DFT results

CsReN2F2 (C2/c), (001) surface, 12.2 Å film; PBE0@PBE; ionization potential: 6.08 eV